First-principles data

hexagonal GaSeF in P6$_3$mc, hexagonal by PET-MAD-S 1.6 (machine-learned potential) (remark: without LO-TO splitting) → ω$_{max}$(Γ) 325 cm⁻¹
MnCo4Ga3 in Pmmm by PET-OMat-S (machine-learned potential) → heat of formation -0.24 eV per atom
cubic CoTi in Pm$\bar{3}$m, cubic, -3.6% uniaxial strain along [111], other dimensions held by PET-OMat-S (machine-learned potential) → E$_{strain}$ 13.96 meV/atom, uniaxial stress σ (positive in tension) -9.711 GPa
tetragonal Al$_3$Co$_4$W in I4/mmm, tetragonal by PET-OMat-S (machine-learned potential) → G$_{Hill}$ 92.74 GPa, Young's modulus E in the Hill approximation 238.0 GPa, stiffness matrix element C11 338.9 GPa, stiffness matrix element C12 78.40 GPa, stiffness matrix element C13 140.2 GPa, stiffness matrix element C33 252.2 GPa